When a (100)-oriented surface of As3 Ga4 In1 P2 (I-4m2, No. 119) (4.0 Å thick) is calculated with DFT-r2SCAN, the specific surface energy is 0.59 J/m^2.

We ran DFT-HSE06 on a (10-10)-oriented surface of La1 Mg1 Pd2 (R-3m, No. 166) (7.8 Å thick) and found that its electron work function is 3.01 eV.

We ran DFT-r2SCAN on a (11-20)-oriented surface of Al1 Fe1 Mn1 Mo1 V1 (R3m, No. 160) (6.1 Å thick) and found that its calculated band gap is 0.00 eV.

When Cr1 S6 Sc3 (R-3, No. 148) is calculated with DFT-HSE06, the calculated largest gap near EF is 1.694 eV, the calculated gap between the highest occupied and lowest unoccupied levels is 1.694 eV and the largest on-site spin moment is 2.941 μ_B.

We ran vdW-DF2 on the (010) surface of Ag2GeS2Te (Imm2) (11.9 Å film) and found that its IP is 5.35 eV.

We ran TPSS on a neutral hafnium vacancy (site 1 of 3) in Hf3 Mo2 N6 Nb1 (R3, No. 146) (48-atom supercell, referenced to the pure elements) (remark: doubtful: it includes the strain energy of another functional's geometry) and found that its E_form is 4.53 eV.

When a (001)-oriented surface of Co1 Pd2 (C2/m, No. 12) (11.9 Å thick) is calculated with HSE03, the electron work function is 4.58 eV.

We ran PET-OMat-S (machine-learned potential) on a neutral palladium-on-scandium antisite (site 1 of 3) in Ni4 Pd1 Sc5 (P4/mmm, No. 123) (40-atom supercell, referenced to the pure elements) and found that its E_form is 0.37 eV.

We ran SevenNet-l3i5 (machine-learned potential) on AlGeO3 (P-31m) and found that its VRH shear modulus G is 64.04 GPa, its Young's modulus (Voigt–Reuss–Hill average) is 164.6 GPa, its C11 is 283.6 GPa, its C12 is 88.19 GPa, its C13 is 54.94 GPa and its C33 is 207.8 GPa.

We ran DFT-HSE06 on Zn substituting for Pt in WPt2 (Immm) (1 in 18) and found that its electronic DOS in a window of about ±0.4 eV centered on the Fermi energy is 0.401 states/eV per atom.

We ran DFT-r2SCAN on Ba2 Ga3 Pt4 Sb1 (C222, No. 21) and found that its unit-cell edge length a is 6.490 angstrom, its unit-cell edge length b is 6.546 angstrom and its cell length c is 10.24 angstrom.

We ran N12 on Ga1 Hf2 Pt9 (P4/mmm, No. 123) and found that its electronic DOS in a window of about ±0.4 eV centered on the Fermi energy is 0.393 states/eV per atom.